* Zr2S2SeTe in Cm: r²SCAN+rVV10 energy of formation -1.6 eV/atom
* ScGa2 in P6/mmm: MACE-MPA-0 (machine-learned potential) energy of formation -0.6 eV/atom
* Sn₃Mg₅ in P4/mmm, no. 123: r2SCAN meta-GGA energy of formation -0.1 eV/atom
* Zr4WGe3 in I4/mcm: DFT (PBEsol) energy of formation -0.7 eV/atom
* In₅ScCu₂P₄S₄ in I4̄2m, no. 121: r2SCAN meta-GGA energy of formation -0.6 eV/atom
* SrAgSn in P-6m2: DFT-LDA energy of formation -0.6 eV/atom
* ZrNi2Al5 in I4/mmm: HSE06 hybrid DFT energy of formation -0.7 eV/atom
* Re₈V in I4/mmm, no. 139: PET-OMat-S (machine-learned potential) energy of formation 0.2 eV/atom
* MoCr₄Hf₂Ta in Pmmm, no. 47: optB86b-vdW (remark: doubtful: it includes the strain energy of another functional's geometry) energy of formation 0.3 eV/atom
* Co2Nb3Ge4 in C2/m: r2SCAN meta-GGA (remark: doubtful: it includes the strain energy of another functional's geometry) energy of formation -0.2 eV/atom
* In₂PdBr₄Cl₂ in I4/mmm, no. 139: r2SCAN meta-GGA energy of formation -0.7 eV/atom
* Sn₃PbTeSe₃ in Amm2, no. 38: optB88-vdW (remark: doubtful: it includes the strain energy of another functional's geometry) energy of formation -0.5 eV/atom